compound, case, method, remark, Ni 2p3/2 CLS relative to the substrate component [eV], initial-state part of BE(Ni 2p3/2) − BE(substrate Ni 2p3/2) [eV], Ni 2p3/2 final-state shift vs. the substrate line [eV]
"clean (010) face of orthorhombic NiSi (Pnma, shortest axis b)", "surface Ni atom (bonded to 4 Si, and to Cl and W of the adsorbate; 0.3 Å above the adsorbate-free surface's top heavy atom) beside intact adsorbed WOCl4, coverage 0.89 per nm²", r²SCAN ΔSCF on r²SCAN+rVV10 geometries, "its lab check passed, but had no case like this; the thin slab distorts; the surface is metastable, as it has a lower form; at best metastable, as a reacted form is lower", -0.72, -0.64, -0.08